Computed values

formula	space group	functional	mean electron mass [electron masses]
Ga$_{5}$BN$_{6}$	P-62m	HSE	0.29